Calculated properties

formula & system & theory & remark & estimated residual outward kinetic energy of SiH$_{3}$ after escape, for a recoil energy of 5.11 eV [eV] & estimated residual outward kinetic energy of SiH$_{3}$ after escape, for a recoil energy of 5.332 eV [eV] & estimated residual outward kinetic energy of SiH$_{3}$ after escape, for a recoil energy of 5.804 eV [eV] \\
\hline
Si(110) with one H on every top Si atom and 6.4 per nm² of further H added & recoil ejection of SiH3 from the surface, entire SiH$_{3}$ fragment knocked perpendicularly away from the surface, initially held by 1 Si–Si bond with its Si atom 1.36 Å lower than the highest atom, lateral cell area 1.25 nm², 0 K & r2SCAN molecular dynamics & not checked against measurements & 0.43 & 0.82 & 1.57 \\